DFT results

Antisite Zr on the Hf sublattice in Hf1 O8 Zr3 [#1] was studied in DD-RSH-CAM, where its transition level ε(+2/0) measured from the VBM equals 1.38 eV and its transition level ε(+2/0) measured down from the CBM equals 5.17 eV.
Within DD-RSH-CAM, an interstitial H atom in beta-silver bismuth selenide is found to have a transition level ε(+1/0) measured from the VBM of 0.68 eV and a transition level ε(+1/0) measured down from the CBM of 0.00 eV.
A Cr atom occupying a Ge lattice site in phenacite-type germanium nitride was studied in HSE06, where its transition level ε(+1/0) measured from the VBM equals 0.79 eV, its transition level ε(+1/0) measured down from the CBM equals 2.91 eV, its transition level ε(0/−1) measured from the VBM equals 2.76 eV and its transition level ε(0/−1) measured down from the CBM equals 0.94 eV.
A Ta atom occupying a Hf lattice site paired with an Y atom occupying a Zr lattice site in HfZrO$_4$ (HZO) [#7] (an ordered alloy) was studied in HSE06 (remark: some electrons of Ta_Hf–Y_Zr(-4) may be the host's own; some electrons of Ta_Hf–Y_Zr(-5) may be the host's own; Ta_Hf–Y_Zr(-5) may not be converged), where its transition level ε(−4/−5) measured from the VBM equals 5.51 eV and its transition level ε(−4/−5) measured down from the CBM equals 0.07 eV.